First-principles data

compound, space group, functional, result
hexagonal ZrWIr₆, P6̄m2, r²SCAN, DOS at E_F with SOC 0.40 per eV per atom; E_coh (SOC) 7.02 eV per atom
Fe3Ir, Immm, r²SCAN, DOS at E_F with SOC 0.39 per eV per atom; E_coh (SOC) 5.21 eV per atom
Mg3InSn2, Cmmm, r²SCAN, DOS at E_F with SOC 0.39 per eV per atom
cubic TaFeIrZn, F4̄3m, r²SCAN, DOS at E_F with SOC 0.68 per eV per atom; E_coh (SOC) 5.32 eV per atom
rhombohedral Na₂AuZn₃, R3̄m, r²SCAN, DOS at E_F with SOC 0.47 per eV per atom
hexagonal SrRh₆Sn₃As, P6̄m2, r²SCAN, DOS at E_F with SOC 0.40 per eV per atom
cubic thorium, Fm3̄m, r²SCAN, DOS at E_F with SOC 1.11 per eV per atom
orthorhombic V₂WPd, Cmmm, r²SCAN, DOS at E_F with SOC 0.84 per eV per atom
tetragonal CrSb₂F, I4/mmm, r²SCAN, DOS at E_F with SOC 0.21 per eV per atom
cubic LiMgPdSn, F4̄3m, r²SCAN, DOS at E_F with SOC 0.26 per eV per atom
Ba4Pd2Au, I-42d, r²SCAN, DOS at E_F with SOC 0.60 per eV per atom
orthorhombic Ce₂PaO₆, Immm, r²SCAN, DOS at E_F with SOC 0.77 per eV per atom
hexagonal Ta₂Ni₃Zn, P6₃/mmc, r²SCAN, DOS at E_F with SOC 0.78 per eV per atom; E_coh (SOC) 5.25 eV per atom
cubic URu₂Zn₂₀, Fd3̄m, r²SCAN, DOS at E_F with SOC 0.30 per eV per atom
orthorhombic Y₂Pt₄Zn₅, Fmmm, r²SCAN, DOS at E_F with SOC 0.30 per eV per atom; E_coh (SOC) 4.06 eV per atom
tetragonal Ca₂IrPdN, P4/mmm, r²SCAN, DOS at E_F with SOC 0.33 per eV per atom